[DFT-LDA] CsCl-type NiHf: K0 = 177 GPa
[r2SCAN+rVV10] PdCrSe₄ (palladium chromium selenide) (P2/m), spins alternating (010) planes: density of states within about 0.4 eV of the Fermi energy = 0.418 states/eV per atom, maximum atom-resolved spin moment = 2.883 Bohr magnetons
[r2SCAN meta-GGA] MgAu₄P₂ (magnesium gold phosphide) (P4₂/mnm): heat of formation = -0.05 eV per atom
[r2SCAN meta-GGA] Hf3Fe4Al (R-3m): K0 = 186 GPa
[r2SCAN meta-GGA] Ba₂NbSnO₆ (barium niobium tin oxide) (P4/mmm): density of states within about 0.2 eV of the Fermi energy = 0.374 states/eV per atom
[DFT (PBEsol)] Ir₅Ge (iridium germanide) (C2/m): D_calc = 20.24 g/cc, average nearest-neighbor distance ⟨dNN⟩ = 2.702 Å, cell parameter a = 4.714 Å, cell length b = 8.173 Å, lattice constant c = 4.678 Å, ∠(a, c) of the conventional cell = 109.7 deg
[rVV10] Mn₂MoS₂Se₄ (P3m1): net spin moment = 0.24 μ_B/atom
[GW (G0W0 from r2SCAN)] CS₂ (Cmce): computed smallest valence-to-conduction band gap at the same k-point = 6.239 eV
[PET-OMat-S (machine-learned potential)] Zr₃PdNi₃As₄ (zirconium palladium nickel arsenide) (Pm): polycrystalline shear modulus in the Voigt-Reuss-Hill approximation = 62.09 GPa, Young's modulus (Voigt–Reuss–Hill average) = 160.9 GPa, Poisson's ratio (Voigt–Reuss–Hill average) = 0.295, polycrystalline longitudinal elastic wave velocity vl = 5.281 km/s, transverse acoustic velocity vT in polycrystalline form = 2.845 km/s, Debye temperature from elastic constants = 368.9 K
[HSE06 hybrid DFT] BaIn₆Si₂ (barium indium silicide) (P4/mmm), on the lattice of BaIn6Al2: computed electronic band gap = 0.00 eV
[HSE06 hybrid DFT] Tl2SeCl4Br2 (I4/mmm), +3% biaxial strain in the (001) plane: computed smallest valence-to-conduction band gap at the same k-point = 3.222 eV, strain energy per atom = 2.734 meV atom⁻¹, mean in-plane stress (negative in compression) = 0.510 GPa
[r2SCAN+D4] La₃Au₃Sb₄ (lanthanum gold antimonide) (I4̄3d): hole effective mass mh* harmonically averaged over directions = 0.591 m_e